DFT results

Co6Ni16Si7 (space group I4/mmm)
functional: DFT (r2SCAN)
crystallographic density Dx: 7.62 g cm⁻³
decomposition energy (negative if stable): 112 meV per atom
cohesion energy: 4.95 eV/atom
density of states at the Fermi level: 0.63 per eV per atom